DFT results

CuAm2(SO4)2(TeO3)2 (P-1) was studied in DFT-r2SCAN, where its effective mass of electrons equals 31.00 m_0.
GdNiIn (P-62m) was studied in DFT-r2SCAN, where its N(E_F) equals 0.61 per eV per atom.
Within DFT-r2SCAN, Sc5MnPt6 (Immm, orthorhombic) is found to have an electronic density of states N(E_F) with SO coupling of 0.48 per eV per atom and a binding energy per atom relative to free atoms (SOC included) of 5.69 eV/atom.
Zr2CrZn (P4/mmm, tetragonal) was studied in DFT-r2SCAN, where its free-carrier plasma frequency equals 3.37 eV, its √⟨v_F²⟩ equals 3.59 ×10⁵ m/s, its ρλ equals 16.7 ×10⁻¹⁶ Ω m², its lowest free-carrier plasma energy equals 2.49 eV, its max. plasma freq. equals 3.73 eV and its resistivity–mean free path product along the best axis equals 13.8 ×10⁻¹⁶ Ω m².
Within DFT-r2SCAN, Mg2Au4GaSn (R-3m, rhombohedral) is found to have a 450 nm reflectance of 80 %, a 550 nm reflectance of 79 %, a 633 nm reflectance of 78 % and a 650 nm reflectance of 78 %.
Within DFT-HSE06, Sc3CoSn2 (Pnma, orthorhombic) is found to have a theoretical band gap E_g of 0.00 eV.
Zr4AsN3 (P63/mmc, hexagonal) was studied in DFT-r2SCAN, where its unscreened Drude ħω_p equals 2.95 eV, its minimum unscreened plasma energy over polarizations equals 2.79 eV, its lowest bulk plasmon energy equals 15.44 eV, its −Re(ε)/Im(ε) at a wavelength of 633 nm equals 0.74, its percentage of solar radiation absorbed by an opaque slab equals 33 % and its daylight transmittance of a 10 nm film equals 27 %.
GaSb3(PO4)6 (R3) was studied in DFT-HSE06, where its theoretical band gap E_g equals 4.90 eV.
Within DFT-r2SCAN, the 119Sn Mössbauer spectrum of V4MoSn (P4/mmm) is found to have an isomer shift (IS) at the Sn site relative to CaSnO3 or SnO2 of 1.58 mm/s, a nuclear quadrupole splitting of Sn of 0.87 mm/s, an electric field gradient V_zz at Sn of -10.5 ×10²¹ V/m² and an EFG asymmetry parameter η at the Sn site of 0.00.
CaFeZrNbO7 (C2/c, monoclinic) was studied in r²SCAN+U, where its 3d-projected electron count per Fe site in the occupied bands equals 5.6, its Fe 3d-band center vs. VBM (occupied states) equals -5.74 eV, its 4d-projected electron count per Zr site in the occupied bands equals 1.7, its Zr 4d-band center vs. VBM (occupied states) equals -3.47 eV, its 4d-projected electron count per Nb site in the occupied bands equals 2.5 and its Nb 4d-band center vs. VBM (occupied states) equals -4.31 eV.
Within DFT-r2SCAN, Sr6Ir2In (Immm, orthorhombic) is found to have a shortest Ir–Ir bond length of 2.51 Å, a nearest-neighbour bond length d(Sr–Ir) of 3.09 Å and a nearest-neighbour bond length d(Sr–In) of 3.41 Å.
Ba2CaMg3Sn4 (P-4m2, tetragonal) was studied in DFT-r2SCAN, where its lightness in the CIE L*a*b* color space equals 74, its a* equals -2, its b* equals -3 and its C* equals 4.
Sr8AuGa2 (C2/m, monoclinic) was studied in DFT-r2SCAN, where its average QTAIM atomic volume of Sr equals 28.1 Å^3, its average QTAIM atomic volume of Au equals 67.0 Å^3 and its average QTAIM atomic volume of Ga equals 62.8 Å^3.
LaYGa2O6 (Pmc21) was studied in DFT-r2SCAN, where its electric field gradient V_zz at Ga equals -0.95 ×10²¹ V/m², its EFG asymmetry parameter η at the Ga site equals 0.88, its magnitude of the Ga quadrupole coupling constant equals 3.94 MHz and its Ga NQR frequency ν_NQR (highest line) equals 2.21 MHz.
CsLaTiO4 (P21/m, monoclinic) was studied in DFT-r2SCAN, where its valence-band separation E_v1 − E_v2 equals 0.00 eV.
Pd2Cu5Si (Pbam, orthorhombic) was studied in DFT-r2SCAN, where its electric field gradient V_zz at Pd equals 5.12 ×10²¹ V/m², its EFG asymmetry parameter η at the Pd site equals 0.97, its magnitude of the Pd quadrupole coupling constant equals 81.6 MHz, its Pd NQR frequency ν_NQR (highest line) equals 21.7 MHz, its electric field gradient V_zz at Si equals 2.69 ×10²¹ V/m² and its EFG asymmetry parameter η at the Si site equals 0.69.